DFT results

[r2SCAN+D4] Hg3STe2 (space group #1) (remark: doubtful: it includes the strain energy of another functional's geometry): total energy with respect to the C2 configuration with 38% unlike-atom pairs = 4.406 meV per atom